1. Sc2OSe2 (C2/m), temperature: 300, carriers: electrons, doping: 19: r²SCAN ratio of the best axis's peak power factor with electrons at 300 K by AMSET to the worst axis's at that doping 214.1, peak figure of merit with electrons at 300 K for an assumed lattice 0.38, electrons' deformation potential 2.2 eV, electronic permittivity, as AMSET was given it 7.9
2. TlGa3O6 (thallium gallium oxide) (Cm), temperature: 300, carriers: electrons, doping: 19: r²SCAN ratio of the best axis's peak power factor with electrons at 300 K by AMSET to the worst axis's at that doping 1.1, peak figure of merit with electrons at 300 K for an assumed lattice 0.09, electrons' deformation potential 5.4 eV, electronic permittivity, as AMSET was given it 4.4, static permittivity, as AMSET was given it 12.4, polar phonon's effective energy 55 meV